Calculated properties

| Crystal | System | Theory | Remark | Result |
|---|---|---|---|---|
| gaseous MoMe5 | name: pentamethylmolybdenum | binary-encounter-Bethe (BEB) theory on Hartree-Fock orbitals with an ωB97M-V threshold | not checked against measurements; Hartree-Fock's electronic state may differ from DFT's | maximum total EI cross section 20.7 Å²; electron ionization (EI) cross-section peak energy 72 eV |
| gaseous WOCl4(AsH3) | name: (arsine)tetrachlorooxotungsten | binary-encounter-Bethe (BEB) theory on Hartree-Fock orbitals with an ωB97M-V threshold | not checked against measurements; Hartree-Fock's electronic state may differ from DFT's | maximum total EI cross section 21.1 Å²; electron ionization (EI) cross-section peak energy 74 eV |
| gaseous TaOBr | name: bromooxotantalum | binary-encounter-Bethe (BEB) theory on Hartree-Fock orbitals with an ωB97M-V threshold | not checked against measurements; Hartree-Fock's electronic state may differ from DFT's; a ground state's spin is unsure | maximum total EI cross section 9.79 Å²; electron ionization (EI) cross-section peak energy 69 eV |
| gaseous CF3C≡CH | name: 3,3,3-trifluoropropyne | binary-encounter-Bethe (BEB) theory on Hartree-Fock orbitals with an ωB97M-V threshold | - | maximum total EI cross section 7.63 Å² |
| gaseous GaMe2(vinyl) | name: dimethyl(vinyl)gallium | binary-encounter-Bethe (BEB) theory on Hartree-Fock orbitals with an ωB97M-V threshold | not checked against measurements | maximum total EI cross section 13.9 Å²; electron ionization (EI) cross-section peak energy 73 eV |
| gaseous GeMe(OH)2 | name: dihydroxo(methyl)germanium | binary-encounter-Bethe (BEB) theory on Hartree-Fock orbitals with an ωB97M-V threshold | not checked against measurements | maximum total EI cross section 9.39 Å²; electron ionization (EI) cross-section peak energy 80 eV |
| gaseous BMe2(OiPr) | name: isopropoxydimethylborane | binary-encounter-Bethe (BEB) theory on Hartree-Fock orbitals with an ωB97M-V threshold | not checked against measurements | maximum total EI cross section 16.7 Å²; electron ionization (EI) cross-section peak energy 78 eV |
| gaseous V(SiH3)Cl3 | name: trichloro(silyl)vanadium | binary-encounter-Bethe (BEB) theory on Hartree-Fock orbitals with an ωB97M-V threshold | not checked against measurements; Hartree-Fock's electronic state may differ from DFT's | maximum total EI cross section 15.8 Å²; electron ionization (EI) cross-section peak energy 72 eV |
| gaseous Si(tBu)Cl3 | name: (tert-butyl)trichlorosilane | binary-encounter-Bethe (BEB) theory on Hartree-Fock orbitals with an ωB97M-V threshold | not checked against measurements | maximum total EI cross section 21.6 Å²; electron ionization (EI) cross-section peak energy 74 eV |
| gaseous SiFBrI2 | name: bromofluorodiiodosilane | binary-encounter-Bethe (BEB) theory on Hartree-Fock orbitals with an ωB97M-V threshold | not checked against measurements | maximum total EI cross section 16.6 Å²; electron ionization (EI) cross-section peak energy 62 eV |
| gaseous Se(vinyl) | name: vinylselenium | binary-encounter-Bethe (BEB) theory on Hartree-Fock orbitals with an ωB97M-V threshold | not checked against measurements | maximum total EI cross section 8.89 Å²; electron ionization (EI) cross-section peak energy 64 eV |
| gaseous ZnMe(nBu) | name: butyl(methyl)zinc | binary-encounter-Bethe (BEB) theory on Hartree-Fock orbitals with an ωB97M-V threshold | not checked against measurements | maximum total EI cross section 16.7 Å²; electron ionization (EI) cross-section peak energy 76 eV |
| gaseous MoCl4(NEt2) | name: tetrachloro(diethylamido)molybdenum | binary-encounter-Bethe (BEB) theory on Hartree-Fock orbitals with an ωB97M-V threshold | not checked against measurements; its ionization threshold is unsure; Hartree-Fock's electronic state may differ from DFT's | maximum total EI cross section 28.0 Å²; electron ionization (EI) cross-section peak energy 74 eV |
| gaseous MoCp2H2 | name: bis(cyclopentadienyl)dihydridomolybdenum | binary-encounter-Bethe (BEB) theory on Hartree-Fock orbitals with an ωB97M-V threshold | not checked against measurements; Hartree-Fock's electronic state may differ from DFT's | maximum total EI cross section 28.5 Å²; electron ionization (EI) cross-section peak energy 71 eV |
| gaseous InBr3(NHMe2) | name: tribromo(dimethylamine)indium | binary-encounter-Bethe (BEB) theory on Hartree-Fock orbitals with an ωB97M-V threshold | not checked against measurements | maximum total EI cross section 23.0 Å²; electron ionization (EI) cross-section peak energy 68 eV |
| gaseous TeCl(NMe2) | name: chloro(dimethylamido)tellurium | binary-encounter-Bethe (BEB) theory on Hartree-Fock orbitals with an ωB97M-V threshold | not checked against measurements | maximum total EI cross section 15.5 Å²; electron ionization (EI) cross-section peak energy 68 eV |